First-principles data

formula & space group & system & method & remark & result \\
\hline
S (sulfur) & Pm$\bar{3}$m, cubic & - & PBE & - & near-Fermi-level density of states (DOS, window half-width ≈ 0.2 eV) 0.442 states/eV per atom \\
LiScTaS$_{4}$ & P2/m, monoclinic & - & PBEsol & - & near-Fermi-level density of states (DOS, window half-width ≈ 0.2 eV) 0.277 states/eV per atom \\
TaMoS3Se & P3m1 & - & vdW-DF-cx & - & near-Fermi-level density of states (DOS, window half-width ≈ 0.2 eV) 0.414 states/eV per atom \\
NbWO4 & Cmmm & - & PBEsol & - & near-Fermi-level density of states (DOS, window half-width ≈ 0.2 eV) 0.499 states/eV per atom \\
Se & Pm-3m & - & LDA & - & near-Fermi-level density of states (DOS, window half-width ≈ 0.2 eV) 0.481 states/eV per atom; average electron speed at the Fermi level 16.41 10⁵ m/s \\
Ba2CaReS6 & I4/m & -1% uniaxial strain along [001] & rev-vdW-DF2 & - & near-Fermi-level density of states (DOS, window half-width ≈ 0.2 eV) 0.492 states/eV per atom \\
As$_{2}$RuFeO$_{6}$ & R3m, rhombohedral & - & PBEsol & doubtful & near-Fermi-level density of states (DOS, window half-width ≈ 0.2 eV) 0.611 states/eV per atom; spin polarization near the Fermi level 25.28 %; max. atomic spin moment m$_{s}$ 3.286 Bohr magnetons \\
ReSeTe & - & nanosheet & PBE & - & near-Fermi-level density of states (DOS, window half-width ≈ 0.2 eV) 0.783 states/eV per atom \\
Ir$_{3}$Si & Pm$\bar{3}$m, cubic & keeping the Ni$_{3}$Si lattice & PBE & - & near-Fermi-level density of states (DOS, window half-width ≈ 0.2 eV) 0.687 states/eV per atom; average electron speed at the Fermi level 3.925 10⁵ m/s; arithmetic mean of the Voigt and Reuss shear moduli 345.4 GPa; VRH-averaged elastic modulus E 923.6 GPa; elastic stiffness constant C$_{11}$ 1225 GPa; elastic stiffness constant C$_{12}$ 803.7 GPa \\
FeCo8Ni & P3m1 & - & WC & - & near-Fermi-level density of states (DOS, window half-width ≈ 0.2 eV) 0.956 states/eV per atom; spin polarization near the Fermi level -49.32 %; max. atomic spin moment m$_{s}$ 2.167 Bohr magnetons \\
L10 AlMn & - & - & PBE & - & near-Fermi-level density of states (DOS, window half-width ≈ 0.2 eV) 0.540 states/eV per atom; average electron speed at the Fermi level 4.629 10⁵ m/s; spin polarization near the Fermi level -39.57 %; arithmetic mean of the Voigt and Reuss shear moduli 83.28 GPa; VRH-averaged elastic modulus E 206.2 GPa; elastic stiffness constant C$_{11}$ 286.1 GPa \\
HfTiGe2Si2 & F222 & - & PBEsol & - & near-Fermi-level density of states (DOS, window half-width ≈ 0.2 eV) 0.341 states/eV per atom \\